Formula  Space group  Theory  Remark  E_f [eV atom⁻¹]
orthorhombic Cu2PbTe3 (copper lead telluride)  Imm2, #44  DFT-PBEsol  -  0.0
monoclinic SnHfSe2Te2  C2/m, #12  rVV10  -  -0.6
Nb2TaMo3  P2/m  MS-PBEl  doubtful: it includes the strain energy of another functional's geometry  -0.1
triclinic Al4S4IClBr2  P1, #1  r²SCAN+D4  doubtful: it includes the strain energy of another functional's geometry  -1.4
rhombohedral YSc3C2 (yttrium scandium carbide)  R-3m, #166  SCAN  doubtful: it includes the strain energy of another functional's geometry  -0.6
monoclinic BSiGeP  Cc, #9  MACE-MPA-0 (machine-learned potential)  -  0.0
monoclinic Mg4TaNbN6 (magnesium tantalum niobium nitride)  C2, #5  DFT-PBEsol  -  -1.1
CaMg2H6  P4/mmm  DFT-PBEsol  -  -0.3
tetragonal intermetallic V2Pd5Rh  I4/mmm, #139  DFT-r2SCAN  doubtful  -0.3
TaNbAsP3  Cm  MACE-MPA-0 (machine-learned potential)  -  -0.6
monoclinic ordered Mg0.75Zn0.25O  Pm, #6  RPA@r²SCAN  -  -2.7
rhombohedral ordered HfSi1.5Ge2.5  R3m, #160  DFT-HSE06  doubtful: it includes the strain energy of another functional's geometry  0.3
rhombohedral Be2KBO3F2  R32, #155  DFT-PBEsol  -  -2.9
trigonal CsKHfF6 (cesium potassium hafnium fluoride)  P312, #149  DFT-r2SCAN  -  -3.7
Hf3Zr5S4  Cm  DFT-PBEsol  -  -1.2
orthorhombic Y5SbBi4  Immm, #71  MS-PBEl  -  -1.0
triclinic Al4SeS3Cl4  P1, #1  revTPSS  doubtful: it includes the strain energy of another functional's geometry  -1.3
trigonal ordered Mg0.6Zn0.4  P-3m1, #164  DFT-HSE06  doubtful: it includes the strain energy of another functional's geometry  0.0
Cs2Zn2SnTe4  C2/m  PET-OMAD-S (machine-learned potential)  -  -0.6
rhombohedral Y2SH4  R-3m, #166  PET-OMat-S+D3(BJ) (machine-learned potential)  -  -1.2
Cd2Ni3Si  R-3m  DFT-HSE06  -  -0.2
tetragonal CdCN2 (cadmium carbodiimide)  I-42d, #122  DFT-PBEsol  -  0.1
monoclinic YLu3B4 (yttrium lutetium boride)  Cm, #8  PET-OMAD-S (machine-learned potential)  -  -0.4
GaBNAs  P-6m2  DFT (LDA)  doubtful: it includes the strain energy of another functional's geometry  0.1
rhombohedral CsIF6 (cesium hexafluoroiodate(V))  R-3, #148  DFT-PBEsol  -  -2.0
rhombohedral ThOHCl  R-3m, #166  DFT (LDA)  -  -2.6
cubic intermetallic MgHfCuZn  F-43m, #216  DFT-r2SCAN  -  -0.2
trigonal Mo3TiS6Te2  P3m1, #156  r²SCAN+rVV10  doubtful: it includes the strain energy of another functional's geometry  -0.9
CuYTe2  R3m  rev-vdW-DF2  -  -0.7
Si4Ge3Sn  R3m  DFT-PBEsol  -  0.1
monoclinic NbAg2LiSe3S  Cm, #8  PET-OMat-S (machine-learned potential)  -  -0.7
orthorhombic Mg2OS  Pmmn, #59  DFT-PBEsol  -  -2.1